Crystal, Space group, Theory, Result
AgAuTeSe3, P21/m, r²SCAN+rVV10, average Ag Bader charge 0.27 e; average Au Bader charge -0.07 e; average Te Bader charge 0.13 e; average Se Bader charge -0.11 e
Zr3SiN, Cmcm, DFT (r2SCAN), imaginary part of the interband dielectric function at 0.5 eV 42; imaginary part of the interband dielectric function at 0.75 eV 34; imaginary part of the interband dielectric function at 1 eV 30; imaginary part of the interband dielectric function at 1.25 eV 28; imaginary part of the interband dielectric function at 1.5 eV 22; imaginary part of the interband dielectric function at 2 eV 16
Ac3Al4Sn2, C2/m, DFT (r2SCAN), "resistivity × MFP, worst axis 43.2 ×10⁻¹⁶ Ω m²"
Na3MnIn3Cl8, R-3m, hybrid DFT (HSE06), maximum absolute local magnetic moment on Mn (atomic-sphere integration) 4.52 Bohr magnetons
Cu6Se2S, C2/m, DFT (r2SCAN), solar absorptance αs (opaque) 62 %; T_vis of a 10 nm film 32 %; hyperbolic bandwidth 0.00 eV; mean imaginary part of the interband dielectric function from 800 to 2500 nm 5.2
Y4Ga12Sn, Im-3m, DFT (r2SCAN), real part of the dielectric function at 633 nm -17; imaginary relative permittivity (2nk) at 633 nm 32
Cu2AuGaTe4, I-42m, r²SCAN+rVV10, N(EF) with SOC 0.53 per eV per atom
EuAl, Pmmn, DFT (r2SCAN), "resistivity × MFP, worst axis 55.4 ×10⁻¹⁶ Ω m²; charge-current spin polarization Pj 4 %"